First-principles data

| formula | symmetry | functional | remark | total magnetic moment per atom [μB per atom] |
|---|---|---|---|---|
| barium oxalate | I4/mcm, No. 140 | PBE0 | - | 0.00 |
| AgLuSe2 | R-3m, No. 166 | DFT (r2SCAN) | - | 0.00 |
| TiSeI | P2_1/m, No. 11 | r2SCAN+rVV10 | - | 0.00 |
| FeMnLa2O6 | P2_1/c, No. 14 | r2SCAN+U | - | 0.00 |
| Sc2CI2 | R-3m | r2SCAN+rVV10 | - | 0.00 |
| GdHS | P-6m2, No. 187 | DFT (r2SCAN) | - | 0.00 |
| europium(II) metasilicate | Pm-3m, No. 221 | DFT (r2SCAN) | - | 1.39 |
| CsAsCl4 | P-1 | r2SCAN+rVV10 | - | 0.00 |
| BeFeF4 | Cmcm | DFT (PBE) | - | 0.00 |
| Mn5Mg2O12 | P2/m, No. 10 | r2SCAN+U | the magnetic order is undecided | 0.79 |
| BiNa6H2Br | Fm-3m, No. 225 | r2SCAN+rVV10 | - | 0.00 |
| half-Heusler YPdSb | F-43m | r2SCAN+rVV10 | - | 0.00 |